{"compound": "cobalt (Co)", "space_group": "Fm-3m", "system": "free-standing 3 nm thick (111) film, 15 atomic layers", "method": "r²SCAN on rescaled PBEsol geometries", "remark": "this method missed its lab check on elements' work functions", "WF [eV]": 5.08}
{"compound": "the reaction ScCp2Cl* + Si* → ScCp2* + SiCl* on Sc/Si-terminated ScSi(010) (axes c < a < b)", "method": "harmonic transition-state theory on r²SCAN+rVV10//rev-vdW-DF2", "remark": "the same calculation in rev-vdW-DF2 missed its lab check on barriers; no saddle, and the path may rise further", "log10 of the forward reaction rate per site in s⁻¹ at unit coverages and 200 °C": -16.4, "log10 of the forward reaction rate per site in s⁻¹ at unit coverages and 300 °C": -11.3, "log10 of the forward reaction rate per site in s⁻¹ at unit coverages and 400 °C": -7.7}
{"compound": "gas-phase dissociative electron attachment e⁻ + ScCp2H → ScCp2 + H⁻", "method": "r²SCAN-D4//ωB97X-D3(BJ)", "remark": "not checked against measurements", "thermodynamic energy threshold E_thr at 0 K [eV]": 2.13}
{"compound": "α-Al2O3", "space_group": "R-3c", "system": "As on Al's site, net spin 1 μB at charge -1 and 0 μB at charge -2", "method": "HISS + one-dimensional multiphonon theory with HSE06 coupling", "remark": "such values missed their lab check badly, and real capture can be far faster", "direct multiphonon-emission cross section for conduction-band electron capture at room temperature, q = -1 [cm²]": 1.1e-19}
{"compound": "gaseous SiEt2Cl2", "system": "name: dichlorodiethylsilane", "method": "G0W0@ωB97X-D3(BJ)//ωB97X-D3(BJ)", "remark": "not checked against measurements", "binding energy of occupied level 14, counted from the highest, with levels of like energy grouped [eV]": 20.5, "binding energy of occupied level 15, counted from the highest, with levels of like energy grouped [eV]": 21.1, "binding energy of occupied level 16, counted from the highest, with levels of like energy grouped [eV]": 24.4, "binding energy of occupied level 17, counted from the highest, with levels of like energy grouped [eV]": 24.9, "binding energy of occupied level 18, counted from the highest, with levels of like energy grouped [eV]": 25.6}
{"compound": "Ni(PF3)4 adsorbed on Ni/Si-terminated NiSi(111) precovered with 5.2 Cl per nm²", "system": "1.54 nm² cell", "method": "rev-vdW-DF2", "remark": "the search may have missed a lower arrangement of the layer", "net adsorbate charge (Bader partitioning of the electron density) [e]": -0.05, "ΔWF on adsorption [eV]": 0.03, "highest harmonic vibrational frequency of the adsorbate [cm⁻¹]": 898}
{"compound": "Al0.25Ga0.75N with Si3N4 films on its polar faces", "system": "interstitial H (charge +1; 4.7 Å into the amorphous Si3N4 from the interface at the N face (000-1) of Al0.25Ga0.75N; nearest its centre are H at 0.0 Å, N at 1.0 Å and N at 1.9 Å) in a stack", "method": "PBEsol on HSE06 geometries", "remark": "atoms' shifts narrowly missed their lab check; one small model of the interface", "change in initial-state N 1s binding energy caused by the defect at one atom 1.0 Å from its centre [eV]": 0.22, "change in initial-state N 1s binding energy caused by the defect at one atom 1.9 Å from its centre [eV]": 1.27, "change in initial-state N 1s binding energy caused by the defect at one atom 2.3 Å from its centre [eV]": 0.37, "change in initial-state Si 2p binding energy caused by the defect at one atom 2.3 Å from its centre [eV]": 1.05, "initial-state ΔBE(Si 2p) due to the defect (single atom, lower ΔBE of 2 site types 2.4 Å from defect center) [eV]": -0.14, "defect-induced Si 2p XPS binding energy shift in the initial-state approximation for the one atom of the higher-valued of 2 types located 2.4 Å from the center of the defect [eV]": 0.45}
{"compound": "tausonite (strontium titanate)", "system": "Sc(Sr) center", "method": "r2SCAN meta-GGA", "Q_Bader(Sc), q = +1 [e]": 2.10}